LiSiO(OH)<sub>3</sub> (space group Pc, monoclinic), (110) slab by r2SCAN+D4 => surface energy 0.54 J/m2